Substitutional Ni on the Si site at the Si-core vacancy-type Frank partial in hexagonal SiC (space group #186) (polytype 4H, Burgers vector b = 1/4[0001], line sense ⟨11-20⟩, fault lying in (0001), best core structure located, defects 12.3 Å apart along the core) was studied in HSE06 on r2SCAN geometries (remark: not checked against measurements), where its thermodynamically stable defect charge state at the core, midgap Fermi level equals -1 e, its most stable charge state in the bulk with the Fermi level at mid-gap equals -1 e, its +2/+1 charge-state transition energy at the dislocation core, referenced to the bulk valence band edge equals 0.75 eV, its +1/0 charge-state transition energy at the dislocation core, referenced to the bulk valence band edge equals 0.78 eV, its 0/-1 charge-state transition energy at the dislocation core, referenced to the bulk valence band edge equals 1.11 eV and its charge transition level ε(+1/0) in the bulk, relative to the VBM equals 0.41 eV.